compound & system & method & remark & result \\
\hline
a-InGaZnO (In:Ga:Zn = 1:1:2) & Zn atom (bonded to 4 O at 1.89 to 2.02 Å), non-defective cell, melt-quench realization 1 & LAK on r2SCAN geometries & such values missed their lab check; a learned potential made the glass & ⁶⁷Zn NMR quadrupolar coupling parameter C_Q -15.5 MHz \\
amorphous In-Ga-Zn oxide (In:Ga:Zn = 3:1:1) & In atom (bonded to 5 O; 3.69 Å from the defect) at an O vacancy holding one H (charge -1; as H on metal; the missing O was bonded to 2 In and 1 Zn; nearest metals Ga at 1.1 Å, Zn at 1.8 Å, Zn at 2.0 Å, In at 3.3 Å and Zn at 3.4 Å) & LAK on r2SCAN geometries & such values missed their lab check, which had only other elements; a learned potential made the glass; it may ionize in a larger cell; metals trap two of the electrons, and in HSE06 such forms are almost never as stable as charge +1 & ¹¹⁵In NQCC (C_Q) -283 MHz \\
underdense amorphous InGaZnO₄ of density 5.24 g/cm³ & O atom (bonded to 1 In, 1 Ga and 1 Zn; 3.90 Å from the defect) at an O vacancy holding one H (charge +1; as H on metal; the missing O was bonded to 2 In and 2 Zn; nearest metals Zn at 1.7 Å, In at 2.3 Å, Zn at 2.4 Å, In at 2.8 Å and Zn at 4.3 Å) & HSE06 on r2SCAN geometries & such values missed their lab check; a learned potential made the glass; includes a lasting rearrangement of the glass; the sign means little, as η is near 1 & ¹⁷O quadrupole coupling C_Q (eQV_zz/h) 5.38 MHz \\
atomic N adsorbed on α-cristobalite SiO2(101) with 4.9 F per nm² & adsorbate loading of 0.61 per nm² & r2SCAN+rVV10 & at best metastable, as a reacted form is lower in r2SCAN+rVV10; a bond of the surface opens & Q_Bader(adsorbate), net -0.69 e; adsorbate-induced shift of the vacuum level 0.01 eV; absolute net spin population of the adsorbate from Hirshfeld analysis 0.67 μ_B \\
clean (010) surface of β-Ga₂O₃ & surface O atom (bonded to H and 2 Ga; 0.2 Å below the adsorbate-free surface's top heavy atom) beside reacted acetylacetone (enol) (split into C5H7O2 (on Ga) and H (on O)), coverage = 0.73/nm2 & r2SCAN ΔSCF on r2SCAN+rVV10 geometries & its lab check passed, but had no case like this; the surface is metastable, as it has a lower form; other products may be lower & EB(O 1s) (adsorbate-free surface E_vac = 0, calibrated to one experimental line) 538.01 eV; XPS chemical shift of O 1s from the substrate component 1.66 eV; initial-state component of the O 1s binding energy shift with respect to the substrate line 0.86 eV; ΔBE_final(O 1s) vs. substrate peak 0.80 eV \\
a-InGaZnO (In:Ga:Zn = 4:2:3) & H atom (neighbours In at 1.85 Å (which has 5 O), In at 2.23 Å (5 O); nearest O at 2.62 and 2.67 Å) at an O vacancy holding two H (charge 0; as two H on metals; the missing O was bonded to 4 In; nearest metals In at 2.1 Å, In at 2.2 Å, In at 2.6 Å, In at 2.6 Å and In at 3.3 Å) & HSE06 on r2SCAN geometries & such values missed their lab check, which had only other elements; a learned potential made the glass & NQCC C_Q for ²H 0.036 MHz; electric field gradient asymmetry parameter 0.19 \\
amorphous-phase In₂O₃ & In atom (bonded to 6 O at 2.10 to 2.31 Å), non-defective cell, melt-quench realization 4 & r2SCAN & such values missed their lab check, which had only other elements; a learned potential made the glass & ¹¹⁵In NQCC (C_Q) 168 MHz; electric field gradient asymmetry parameter 0.69 \\
gas-phase electron-impact dissociative ionization e + B(CF₃)Cl₂ → B(CF₃)Cl⁺ + Cl + 2e & - & B2GP-PLYP-D3(BJ)//ωB97X-D3(BJ) & not checked against measurements & 0 K thermochemical threshold energy 13.32 eV \\